First-principles data

Q: What does DFT-r2SCAN give for Sc5Co2AgIn2 [P4/mbm]?
A: The shear modulus is 33.3 GPa, the Young's modulus of elasticity is 88.2 GPa, the Poisson ratio (ν) is 0.32, the calculated density is 5.77 g/cc, the bulk modulus (K) is 82.3 GPa and the universal anisotropy is 0.66.

Task: estimate the DFT-r2SCAN result for Ti5ZnIn2 [I4/mmm].
Answer: shear modulus 54.8 GPa, Young's modulus of elasticity 139 GPa, Poisson ratio (ν) 0.27, calculated density 6.23 g/cc, bulk modulus (K) 100 GPa and universal anisotropy 1.7